Computed values

Task: estimate the HSE06 result for La2SeS in R-3m.
Answer: computed VBM–CBM gap 0.00 eV

Q: What does r²SCAN give for Ca10O25P6 in P-6?
A: The conduction-band density-of-states effective mass is 1.0 m_e, the effective DOS N_c (T = 300 K) is 2.7e+19 per cm³, the CB1–CB2 separation is 1.75 eV, the density-of-states mass m_d* for holes is 18 m_e, the N_V (300 K) is 1.8e+21 per cm³ and the VB1–VB2 splitting is 0.10 eV.

Q: What does r²SCAN give for Ga3Pt5 in Cmmm?
A: The per-atom electron population of the occupied Pt(5d) states is 9.0, the centre of gravity of the occupied Pt 5d states with respect to the Fermi energy is -3.91 eV, the per-atom electron population of the occupied Ga(4s) states is 1.1, the centre of gravity of the occupied Ga 4s states with respect to the Fermi energy is -7.93 eV, the per-atom electron population of the occupied Ga(4p) states is 2.2 and the centre of gravity of the occupied Ga 4p states with respect to the Fermi energy is -5.27 eV.

Q: What does r²SCAN give for Cu7La3Si4 in C2/m?
A: The volume-normalized absorption cross section of a small nanosphere in water (400–700 nm) is 15 μm²/μm³ and the volume-normalized absorption cross section of a small nanosphere in water (700–1350 nm) is 5.2 μm²/μm³.